DFT results

We ran rev-vdW-DF2 on SiH$_4$ on the Si-terminated (10$\bar{1}$2) surface of NbSi$_2$ precovered with 16.3 F/nm² (1.53 nm² cell) (remark: this method missed its lab check on clean surfaces; the surface itself rearranges; it may split as it lands; an adsorbed state may be short-lived; the layer has a lower arrangement that the search missed; may include a further rebuilding of the surface; it binds differently on the clean surface) and found that its shift in adsorption energy vs. the clean surface (positive if weaker) is 0.64 eV.
When Ni(CH2CHCH2)Cp adsorbed on Ni-terminated δ-Ni2Si(100) (axes b < a < c) precovered with 4.8 I per nm² (1.05 nm² cell) is calculated with RPBE//rev-vdW-DF2 (remark: the same calculation in rev-vdW-DF2 missed its lab check on clean surfaces; it binds differently on the clean surface), the shift in adsorption energy vs. the clean surface (positive if weaker) is 1.92 eV.
We ran RPBE//rev-vdW-DF2 on Ni(dmap)2 adsorbed on Al/Ni-terminated NiAl(110) precovered with 1.8 dmap per nm² (1.64 nm² cell, dmap: 1-dimethylamino-2-propoxide) (remark: the same calculation in rev-vdW-DF2 missed its lab check on clean surfaces; the search may have missed a lower arrangement of the layer; the clean surface was searched harder than the layer; it binds differently on the clean surface) and found that its shift in adsorption energy vs. the clean surface (positive if weaker) is 0.85 eV.
We ran rev-vdW-DF2 on H$_2$ on Al/Co-terminated CoAl(110) with 7.7 preadsorbed CH$_3$ per nm² (0.91 nm² cell) (remark: this method missed its lab check on clean surfaces; it may split as it lands; an adsorbed state may be short-lived) and found that its shift in adsorption energy vs. the clean surface (positive if weaker) is -0.03 eV.
We ran rev-vdW-DF2 on HCOO/Ru(10$\bar{1}$5) precovered with p-cymene at a density of 0.6 nm⁻² (1.69 nm² cell, cymene: p-cymene) (remark: this method missed its lab check on clean surfaces; the search may have missed a lower arrangement of the layer; the clean surface's cell may differ in width) and found that its shift in adsorption energy vs. the clean surface (positive if weaker) is 0.04 eV.
When SiH$_2$I$_2$ adsorbate on RuSi(110) in the CsCl structure, terminated by both Ru and Si, carrying 12.3 preadsorbed F per nm² (0.97 nm² cell) is calculated with optB88-vdW//rev-vdW-DF2 (remark: the same calculation in rev-vdW-DF2 missed its lab check on clean surfaces; the surface itself rearranges; the layer rearranges into a lower form than its reference; an adsorbed state may be short-lived; it may split as it lands; the layer has a lower arrangement that the search missed; may include a further rebuilding of the surface; it binds differently on the clean surface), the shift in adsorption energy vs. the clean surface (positive if weaker) is 0.92 eV.
When Rh(Me-amd)(CO)2 adsorbed on Rh(111) precovered with 23.5 B per nm² (1.57 nm² cell, Me-amd: N,N'-dimethylacetamidinate) is calculated with RPBE//rev-vdW-DF2 (remark: the same calculation in rev-vdW-DF2 missed its lab check on clean surfaces; the surface itself rearranges; an adsorbed state may be short-lived; a ligand is bound by another atom than usual; the layer has a lower arrangement that the search missed; the search may have missed a lower arrangement of the layer), the shift in adsorption energy vs. the clean surface (positive if weaker) is 1.05 eV.
We ran r2SCAN+rVV10//rev-vdW-DF2 on AlCl3 on the Al/Rh-terminated (110) surface of RhAl at an initial PF3 coverage of 3.0 nm⁻² (simulation cell of 1.01 nm² in the surface plane) (remark: the same calculation in rev-vdW-DF2 missed its lab check on clean surfaces; it may split as it lands) and found that its shift in adsorption energy vs. the clean surface (positive if weaker) is -0.02 eV.
We ran RPBE//rev-vdW-DF2 on SiH3N(CH3)2 adsorbed on Si-terminated CoSi2(111) precovered with 4.0 (Cp) per nm² (1.49 nm² cell) (remark: the same calculation in rev-vdW-DF2 missed its lab check on clean surfaces; an adsorbed state may be short-lived; the layer has a lower arrangement that the search missed; the clean surface's cell may differ in width; it binds differently on the clean surface) and found that its shift in adsorption energy vs. the clean surface (positive if weaker) is 0.21 eV.
When AlH(CH$_3$) on the Al-terminated (100) surface of RuAl precovered with 13.0 F/nm² (1.07 nm² cell) is calculated with optB88-vdW//rev-vdW-DF2 (remark: the same calculation in rev-vdW-DF2 missed its lab check on clean surfaces; a bond is so stretched that an adsorbate may be little more than its pieces; the layer rearranges into a higher form than its reference, and a lower one may exist; it binds differently on the clean surface), the shift in adsorption energy vs. the clean surface (positive if weaker) is -2.89 eV.
We ran optB88-vdW//rev-vdW-DF2 on Ni(dmap)2 adsorbed on Ni/Si-terminated NiSi(111) precovered with 2.6 Si per nm² (1.54 nm² cell, dmap: 1-dimethylamino-2-propoxide) (remark: the same calculation in rev-vdW-DF2 missed its lab check on clean surfaces; an adsorbed state may be short-lived; the clean surface was searched harder than the layer; it binds differently on the clean surface) and found that its shift in adsorption energy vs. the clean surface (positive if weaker) is 2.83 eV.
When H(ads) on Ir(211) precovered with acac (C5H7O2) at 2.2 ligands/nm² (1.82 nm² cell, acac: acetylacetonate) is calculated with r2SCAN+rVV10//rev-vdW-DF2 (remark: the same calculation in rev-vdW-DF2 missed its lab check on clean surfaces; the clean surface's cell may differ in width), the shift in adsorption energy vs. the clean surface (positive if weaker) is 0.29 eV.
When WOF$_4$ adsorbed on (112)-oriented, Si-terminated tetragonal WSi$_2$ after prior adsorption of 18.5 W atoms/nm² (1.24 nm² cell) is calculated with rev-vdW-DF2 (remark: this method missed its lab check on clean surfaces; an adsorbed state may be short-lived; it may split as it lands; the layer is metastable; it binds differently on the clean surface), the shift in adsorption energy vs. the clean surface (positive if weaker) is -4.86 eV.
We ran rev-vdW-DF2 on H$_2$ adsorbed on the H-precovered (11.7 nm⁻²), Al/Ir-terminated IrAl(110) surface (1.02 nm² cell) (remark: this method missed its lab check on clean surfaces; it may split as it lands) and found that its shift in adsorption energy vs. the clean surface (positive if weaker) is -0.02 eV.
We ran optB88-vdW//rev-vdW-DF2 on MoOF$_4$ adsorbed on Mo(110) with an Zn precoverage of 14.3 nm⁻² (1.12 nm² cell) (remark: the same calculation in rev-vdW-DF2 missed its lab check on clean surfaces; it may split as it lands; it binds differently on the clean surface) and found that its shift in adsorption energy vs. the clean surface (positive if weaker) is 2.30 eV.
When Ta(CH$_3$)$_3$Cl$_2$ on the Si-terminated (10$\bar{1}$2) surface of TaSi$_2$ precovered with 7.9 Cl/nm² (1.53 nm² cell) is calculated with optB88-vdW//rev-vdW-DF2 (remark: the same calculation in rev-vdW-DF2 missed its lab check on clean surfaces; the surface itself rearranges; the layer rearranges into a lower form than its reference; may include a further rebuilding of the surface; it binds differently on the clean surface), the shift in adsorption energy vs. the clean surface (positive if weaker) is 0.50 eV.
When Al(CH$_3$)$_2$Cl on the Al-terminated (110) surface of Al$_3$Ti precovered with 10.0 Cl/nm² (1.4 nm² cell) is calculated with r2SCAN+rVV10//rev-vdW-DF2 (remark: the same calculation in rev-vdW-DF2 missed its lab check on clean surfaces; the surface itself rearranges; the layer rearranges into a lower form than its reference; an adsorbed state may be short-lived; an adsorbate has partly split; may include a further rebuilding of the surface), the shift in adsorption energy vs. the clean surface (positive if weaker) is 3.63 eV.
We ran optB88-vdW//rev-vdW-DF2 on SiH$_2$Cl$_2$ on the Si-terminated (110) surface of Mo$_3$Si precovered with 14.8 F/nm² (1.35 nm² cell) (remark: the same calculation in rev-vdW-DF2 missed its lab check on clean surfaces; the surface itself rearranges; the layer rearranges into a lower form than its reference; it may split as it lands; an adsorbed state may be short-lived; may include a further rebuilding of the surface; it binds differently on the clean surface) and found that its shift in adsorption energy vs. the clean surface (positive if weaker) is 0.98 eV.
We ran RPBE//rev-vdW-DF2 on Co(iPr-amd)2 adsorbed on Co/Si-terminated CoSi(100) precovered with 3.8 I per nm² (1.56 nm² cell, iPr-amd: N,N'-diisopropylacetamidinate) (remark: the same calculation in rev-vdW-DF2 missed its lab check on clean surfaces; close to its periodic image, so may depend on the cell's size; the search may have missed a lower arrangement of the layer; the clean surface was searched harder than the layer; may be bound too weakly, as this method favours another spin; it binds differently on the clean surface) and found that its shift in adsorption energy vs. the clean surface (positive if weaker) is 0.81 eV.
When SiH3N(CH3)2 adsorbed on Si-terminated C54-TiSi2(111) precovered with 3.9 (Cp) per nm² (1.82 nm² cell) is calculated with r2SCAN+rVV10//rev-vdW-DF2 (remark: the same calculation in rev-vdW-DF2 missed its lab check on clean surfaces; it may split as it lands; an adsorbed state may be short-lived; the layer has a lower arrangement that the search missed; the clean surface's cell may differ in width; it binds differently on the clean surface), the shift in adsorption energy vs. the clean surface (positive if weaker) is 0.67 eV.
When AlH(CH3) adsorbed on Al/Sc-terminated Al3Sc(111) precovered with 2.5 (MeCp) per nm² (2.03 nm² cell) is calculated with optB88-vdW//rev-vdW-DF2 (remark: the same calculation in rev-vdW-DF2 missed its lab check on clean surfaces; the surface itself rearranges; an adsorbed state may be short-lived; may include a further rebuilding of the surface; the clean surface's cell may differ in width), the shift in adsorption energy vs. the clean surface (positive if weaker) is 0.15 eV.
We ran r2SCAN+rVV10//rev-vdW-DF2 on SiH$_3$ adsorbed on Si-terminated IrSi(011) (axes b < a < c) carrying 15.3 preadsorbed Si per nm² (1.57 nm² cell) (remark: the same calculation in rev-vdW-DF2 missed its lab check on clean surfaces; an adsorbed state may be short-lived; the layer is metastable) and found that its shift in adsorption energy vs. the clean surface (positive if weaker) is 0.59 eV.
We ran RPBE//rev-vdW-DF2 on Al(C$_2$H$_5$)$_3$* on Al-terminated θ-CuAl$_2$(001) with 2.2 hfac/nm² (1.83 nm² cell, hfac: hexafluoroacetylacetonate) (remark: the same calculation in rev-vdW-DF2 missed its lab check on clean surfaces; the layer rearranges into a lower form than its reference; the search may have missed a lower arrangement of the layer; the clean surface's cell may differ in width; it binds differently on the clean surface) and found that its shift in adsorption energy vs. the clean surface (positive if weaker) is 0.47 eV.
We ran RPBE//rev-vdW-DF2 on MoF$_5$ adsorbed on (112)-oriented, Si-terminated tetragonal MoSi$_2$ after prior adsorption of 5.6 I atoms/nm² (1.24 nm² cell) (remark: the same calculation in rev-vdW-DF2 missed its lab check on clean surfaces; the surface itself rearranges; the layer rearranges into a higher form than its reference, and a lower one may exist; the search may have missed a lower arrangement of the layer; it binds differently on the clean surface) and found that its shift in adsorption energy vs. the clean surface (positive if weaker) is 2.11 eV.
We ran r2SCAN+rVV10//rev-vdW-DF2 on Pt(CH3)3Cp adsorbed on Si-terminated PtSi(011) (axes b < a < c) precovered with 5.7 I per nm² (1.58 nm² cell) (remark: the same calculation in rev-vdW-DF2 missed its lab check on clean surfaces; it binds differently on the clean surface) and found that its shift in adsorption energy vs. the clean surface (positive if weaker) is 0.54 eV.
When Ti(N(CH3)2)2Cl2 adsorbed on Al-terminated γ-TiAl(110) precovered with 5.8 C2H5 per nm² (1.37 nm² cell) is calculated with rev-vdW-DF2 (remark: this method missed its lab check on clean surfaces; the surface itself rearranges; may include a further rebuilding of the surface; it binds differently on the clean surface), the shift in adsorption energy vs. the clean surface (positive if weaker) is 1.75 eV.